Calculated properties

Calculations on a surface Zr atom (bonded to 6 O, and to O of the adsorbate; 1.1 Å below the adsorbate-free surface's top heavy atom) beside reacted acetic acid (split into C2H3O2 (on Zr) and H (on O)) on hydroxylated monoclinic ZrO2(001), with 7.5 bridging OH per nm² (coverage 0.93 per nm²) with PBEsol ΔSCF on r2SCAN+rVV10 geometries (remark: its lab check passed, but had no case like this; other products may be lower; less sure for a transition metal in a compound) yield a binding energy offset of the zirconium 3d5/2 photoemission peak from the substrate's own peak of 0.31 eV.